Al2Cr3MnB4 in Cm, no. 8
functional: PBEsol
bulk modulus K: 245 GPa

Li3Fr2Cl5 in C2/m, no. 12
functional: PET-MAD-S 1.6 (machine-learned potential)
bulk modulus K: 18 GPa

Al3PdHf2 in R-3m, no. 166
functional: MACE-MPA-0 (machine-learned potential)
bulk modulus K: 136 GPa

Ag3CuMg4Sb4 in P-43m, no. 215
functional: r2SCAN
bulk modulus K: 68 GPa

Cd3ZnC4N8 in R-3m, no. 166
functional: PBEsol
bulk modulus K: 103 GPa

SrGe2S3 in P-3m1
functional: LDA
bulk modulus K: 70 GPa

TiHf3N4Br4 in Pm, no. 6
functional: rVV10
bulk modulus K: 57 GPa

AgNi in R-3m, no. 166
functional: PBEsol
bulk modulus K: 154 GPa

KNaCdSnS4 in I-4
functional: PET-MAD-S 1.6 (machine-learned potential)
bulk modulus K: 28 GPa

SrPbO3 in C2/m
functional: PBEsol
bulk modulus K: 91 GPa

PbIr6Ge5 in R32, no. 155
functional: SevenNet-0 (machine-learned potential)
bulk modulus K: 151 GPa

Pd3Pt6Sc2Y in C2/m, no. 12
functional: PET-OMat-S (machine-learned potential)
bulk modulus K: 167 GPa